Simulation summary

When a neutral Te monovacancy (VTe) (next to 2 Ga and 1 In) in triclinic InGaTe₃ in No. 1 (vs. pure elements, 30 atoms/cell) is calculated with PBEsol+D3 (remark: doubtful: it includes the strain energy of another functional's geometry), the E_f is 2.13 eV.
When a neutral Au-on-Y antisite (4-fold site) in Y5Rh2Au in Fmmm (32-atom cell, from the pure elements) is calculated with PBEsol, the E_f is -0.81 eV.
When neutral interstitial C (Cᵢ) in cubic MoN in No. 221 (24-atom supercell, Mo-rich conditions) is calculated with HSE06 (remark: doubtful: it includes the strain energy of another functional's geometry), the E_f is 0.32 eV.
When a neutral P vacancy (next to 1 Al and 3 In) in InAl3P3As in R3m (32-atom cell, from the pure elements) is calculated with HSE06 (remark: doubtful: it includes the strain energy of another functional's geometry), the E_f is 2.73 eV.
We ran PET-OMat-S (machine-learned potential) on a neutral Cr-on-In antisite (CrIn) in tetragonal CrAu₆In in No. 123 (vs. pure elements, 32 atoms/cell) (remark: not the ground state) and found that its E_f is 0.72 eV.
We ran PBEsol on a neutral Pd-on-Hf antisite in HfPd3 in Pm-3m (32-atom cell, Hf-rich) and found that its E_f is 3.82 eV.
When a neutral Ge-on-Si antisite (GeSi) (site 6 of 6) in monoclinic Sn₃Ge₇Si₆ in No. 8 (vs. pure elements, 48 atoms/cell) is calculated with r2SCAN, the E_f is -0.08 eV.
We ran PBEsol on a neutral Rh monovacancy (VRh) in tetragonal HfRhNi₂ in No. 123 (vs. pure elements, 32 atoms/cell) and found that its E_f is 2.27 eV.
We ran rVV10 on a neutral S monovacancy (v_S) (site 3 of 4) in orthorhombic VMo₂TaS₈ in No. 44 (vs. pure elements, 24 atoms/cell) and found that its E_f is 3.21 eV.
We ran r2SCAN+SOC on a neutral Ga vacancy in Zr2GaN in P63/mmc (32-atom cell, from the pure elements) (remark: doubtful) and found that its E_f is 2.71 eV.
We ran PBEsol on a neutral Ti-on-In antisite (TiIn) in cubic Ti₆InBi in No. 200 (vs. pure elements, 32 atoms/cell) and found that its E_f is 0.41 eV.
When a neutral F vacancy in Cs2TeO2F4 in C2/m (36-atom cell, from the pure elements) is calculated with PBEsol, the E_f is 3.78 eV.
We ran r2SCAN+rVV10 on a neutral Sr monovacancy (VSr) in orthorhombic SrScPO in No. 26 (vs. pure elements, 32 atoms/cell) and found that its E_f is 6.33 eV.
When a neutral Ta-on-Cu antisite (TaCu) in orthorhombic Rb₂CuTaS₄ in No. 70 (vs. pure elements, 32 atoms/cell) is calculated with PET-OMat-S (machine-learned potential), the E_f is 1.31 eV.
When a neutral Zn self-interstitial (Znᵢ) in hexagonal Pt₂Zn₃Sn₂ in No. 194 (vs. pure elements, 42 atoms/cell) is calculated with r2SCAN+SOC (remark: doubtful: it includes the strain energy of another functional's geometry), the E_f is 1.39 eV.
When a neutral Cd monovacancy (VCd) (site 5 of 6) in rhombohedral Cd₆HgTe₇ in No. 160 (vs. pure elements, 42 atoms/cell) is calculated with MACE-MPA-0+D3(BJ) (machine-learned potential), the E_f is 1.62 eV.
We ran MACE-MPA-0 (machine-learned potential) on a neutral Sb-on-Al antisite (next to 3 As and 1 Sb) in GaAlAsSb in R3m (32-atom cell, from the pure elements) and found that its E_f is 1.42 eV.
We ran HSE06 on a neutral Au-on-Mg antisite (next to 5 Au, 4 Mg and 4 Zr) in Mg3ZrAu2 in Pmc21 (24-atom cell, from the pure elements) (remark: doubtful: it includes the strain energy of another functional's geometry) and found that its E_f is -0.28 eV.
When a neutral Al vacancy in MnAuCuAl in F-43m (32-atom cell, from the pure elements) is calculated with PBEsol, the E_f is 2.16 eV.
When a neutral Si self-interstitial (Siᵢ) in rhombohedral Ge₅Si in No. 155 (48-atom supercell, Ge-rich conditions) is calculated with LDA (remark: doubtful: it includes the strain energy of another functional's geometry), the E_f is 2.79 eV.
We ran PET-OMat-S (machine-learned potential) on a neutral He interstitial in TiMoAuAl in Pmmm (32-atom cell, from the pure elements) and found that its E_f is 12.22 eV.
When a neutral Sr monovacancy (VSr) in tetragonal SrPd₄Si₂ in No. 136 (vs. pure elements, 28 atoms/cell) is calculated with PBEsol, the E_f is 2.85 eV.
When a neutral Se monovacancy (VSe) (next to 2 Al and 1 Ga) in monoclinic GaAlSSe₂ in No. 9 (vs. pure elements, 30 atoms/cell) is calculated with HSE06, the E_f is 3.39 eV.
We ran GAM on a neutral Co monovacancy (VCo) (next to 5 Fe and 3 Ge) in trigonal Fe₂Co₃Ge in No. 164 (vs. pure elements, 36 atoms/cell) (remark: doubtful: it includes the strain energy of another functional's geometry) and found that its E_f is 1.93 eV.